{"compound": "a-In-Zn-O (cation ratio In:Zn = 1:2)", "system": "O atom (bonded to 2 In and 2 Zn; 2.72 Å from the defect) at interstitial H (charge -1; as H on metal; nearest metals In at 1.9 Å, Zn at 2.0 Å, In at 2.2 Å, In at 3.2 Å and In at 3.2 Å)", "method": "r2SCAN", "remark": "not checked against measurements; a learned potential made the glass; usually not the lowest form at this charge; without the cell's charged background, about 0.2 eV higher per unit of positive charge; with the core hole its sign may differ", "O 1s binding energy shift without final-state effects, relative to the O average in the defect-free film [eV]": -0.34, "O 1s binding energy shift in the initial-state approximation, relative to the same atom without the defect [eV]": -0.18}
{"compound": "gaseous AlMe3(thf)", "system": "name: trimethyl(tetrahydrofuran)aluminium", "method": "G0W0@ωB97X-D3(BJ)//ωB97X-D3(BJ)", "remark": "not checked against measurements", "binding energy of occupied level 14 counted down from the HOMO, degenerate levels counted once [eV]": 18.1, "binding energy of occupied level 15 counted down from the HOMO, degenerate levels counted once [eV]": 20.7, "binding energy of occupied level 16 counted down from the HOMO, degenerate levels counted once [eV]": 21.0, "binding energy of occupied level 17 counted down from the HOMO, degenerate levels counted once [eV]": 24.8, "binding energy of occupied level 18 counted down from the HOMO, degenerate levels counted once [eV]": 26.0, "binding energy of occupied level 19 counted down from the HOMO, degenerate levels counted once [eV]": 33.2}
{"compound": "entrance-channel complex of the gas-phase ReCl5 + AlI3 → ReCl4I + AlClI2 exchange reaction", "system": "on the triplet surface", "method": "ωB97X-D3(BJ)", "Al–Cl separation for the bond created by the reaction [angstrom]": 2.36, "Mayer bond order (MBO) of the Al–Cl bond created during the reaction": 0.56}
{"compound": "water-induced Si–Si bond scission in the Si(SiH3)F2-SiH3 cluster model of silicon in aqueous solution", "system": "associative pathway in pure water, 6 extra explicit H2O", "method": "ωB97M-V/SMD//B3LYP-D4", "remark": "this method missed its lab check", "electronic part (gas phase) of the Gibbs activation barrier at 25 °C [kJ/mol]": 66.2, "continuum solvation contribution to ΔG‡ at 25 °C [kJ/mol]": -52.0, "ZPE part of the Gibbs barrier (25 °C) [kJ/mol]": 1.7, "thermal enthalpy term ΔH‡_therm of the Gibbs energy of activation at 25 °C [kJ/mol]": -2.0, "−TΔS‡ at 25 °C [kJ/mol]": 52.2}
{"compound": "alpha-Al2O3", "system": "Al-site Ga paired with Al-site Y, defect charge of 0", "method": "r2SCAN", "remark": "such values missed their lab check, which had only other elements", "initial-state Al 2p core-level binding-energy shift relative to the perfect crystal, averaged over 5 atoms 2.9 Å from the defect center [eV]": -0.05}
{"compound": "amorphous In-Ga oxide (In:Ga = 1:1)", "system": "O atom (bonded to 2 In and 1 Ga; 3.00 Å from the defect) at interstitial H (charge +1; as a hydroxyl; nearest metals In at 2.4 Å, Ga at 2.4 Å, Ga at 2.5 Å, In at 2.6 Å and In at 3.8 Å)", "method": "r2SCAN", "remark": "such values missed their lab check; a learned potential made the glass", "C_Q (e²qQ/h) of ¹⁷O [MHz]": 4.66, "electric-field-gradient (EFG) asymmetry η": 0.45}
{"compound": "AlN(0001), with three F for every four top Al atoms", "system": "top Al atom (originally bonded to 3 N and 3 F) carrying 1 HCOO (the surface has 1 F fewer), 1.33 nm² cell", "method": "r2SCAN+rVV10", "remark": "the polar slab has an unscreened field", "Bader net atomic charge (NAC) of Al [e]": 2.53, "overall QTAIM (Bader) charge of the ligands [e]": -0.86, "outward shift of the Al atom [angstrom]": -0.15, "d_min(Al–surface) [angstrom]": 1.89, "no. of Al-surface bonds left": 3}
{"compound": "4H-SiC(0001) slab whose top Si atoms each carry one OH", "system": "ordered monolayer of the aminosilane C10H12F5NSi (O-H* + R-SiMe2(NMe2) → O-SiMe2R* + HNMe2, R = pentafluorophenyl), 2.44 molecules/nm², 1 per cell", "method": "rev-vdW-DF2", "remark": "on the hexagonally stacked one of this polytype's two terraces", "⟨N_bonds⟩ (molecule–surface) [per molecule]": 1, "Si(molecule)–O(surface) bond length [angstrom]": 1.68}